Computed values

Cd5ZnTe6 (space group I222), Se substituting for Te (next to 3 Cd and 1 Zn), 1 in 12
functional: vdW-DF3-opt1
remark: doubtful: it includes the strain energy of another functional's geometry
substitutional energy: -0.30 eV